| formula | symmetry | case | theory | remark | result |
|---|---|---|---|---|---|
| Mg4Sn3S7 | Imm2 | at 0.5 GPa | r2SCANh | - | volume per atom 20.8 A^3/atom |
| Ag4In3Sn3 | #156 | - | DFT-HSE06 | doubtful: it includes the strain energy of another functional's geometry | formation energy per atom 0.04 eV atom⁻¹ |
| TaW7 | Immm | - | HISS | - | calculated band-gap energy 0.00 eV |
| CdAg3 | P63/mmc | -1.5% biaxial strain in the (0001) plane | DFT-PBEsol | - | DOS near E_F (about ±0.2 eV) 0.238 states/eV per atom; strain energy 3.850 meV per atom; average in-plane stress (tensile positive) -2.808 GPa |
| C14H12F12I2N2 | #2 | at 6 gigapascals | HSE06+D3(BJ) | doubtful | electron effective mass 5.30 m_0 |
| TaPtSe4 | #164 | P-3m1 atomic arrangement with 50% mixed pairs | LAK | doubtful: it includes the strain energy of another functional's geometry | total energy minus that of the P-3m1 configuration in which 0% of pairs are unlike 58.93 meV per atom |
| IrCu6 | #166 | - | BEEF-vdW | - | formation energy per atom 0.09 eV atom⁻¹ |
| MgPb3Se2Te2 | #160 | - | PET-OMat-S (machine-learned potential) | - | formation energy per atom -0.60 eV atom⁻¹ |
| In5GaP3Sb3 | #25 | - | DFT-HSE06 | doubtful | optical constant k at λ = 589 nm 0.578 |
| Lu4AsSb2Bi | #10 | - | DFT-r2SCAN | - | calculated band-gap energy 0.00 eV |
| HfCuSi | #62 | - | DFT-r2SCAN | - | lattice parameter a 6.414 angstrom; lattice parameter b 3.874 angstrom; c 7.218 angstrom; mass per unit volume 10.01 g/cm^3; average nearest-neighbor distance 2.477 angstrom |
| WMo2S2Te4 | #156 | +2% [11-20] uniaxial strain | rev-vdW-DF2 | - | strain energy 3.877 meV per atom; uniaxial stress (tension positive) 2.663 GPa |
| Ti2MoGe2Si4 | #21 | -0.75% isotropic strain within the (100) plane | DFT-PBEsol | - | volume per atom 14.0 A^3/atom |
| Tl2MnFCl3 | #71 | - | vdW-DF2 | not the ground state | formation energy per atom -1.85 eV atom⁻¹ |
| CsMg4SbAs2 | #123 | +2% biaxial strain in (100), no Poisson relaxation | DFT-r2SCAN | - | electron effective mass 0.23 m_0 |
| Cs3MnO4 | #121 | - | PBEsol+U | - | largest atomic spin magnetic moment 1.824 Bohr magnetons |